Calculations on the band of the antisymmetric Si-C stretch of CH3 bonded to Si (mixed with the rock of CH3 bonded to Si; one mode per cell) at the reacting site before the step O-SiMe3* + GaMe3 → O-GaMe2* + SiMe4 (earlier: SiMe3(NMe2) binds at O-H and loses NMe2 as HNMe2) on α-cristobalite SiO2(101) with 4.9 single silanols per nm² (1.6 nm² cell) with PBEsol (remark: not checked against measurements; less sure, as it couples to atoms that were held; rough, from few k-points) yield a sum of the two in-plane components of the infrared intensity per cell of 5.9 km/mol.